At the HSE03 level, a 2D form of Mo$_{3}$S$_{4}$Se$_{2}$ (remark: doubtful: it includes the strain energy of another functional's geometry) shows an energy of mixing from MoSe2 and MoS2 as such sheets of -2.266 meV/atom.